Compound  Space group  Functional  Bulk modulus B [GPa]
LiAc4CuO8  Cmmm  DFT-r2SCAN  114
Hf3ZrNb8  R3m  DFT-r2SCAN  147
La2Te2S  Ibam  r2SCAN+rVV10  53
ScRhCuSn  F-43m  DFT-r2SCAN  140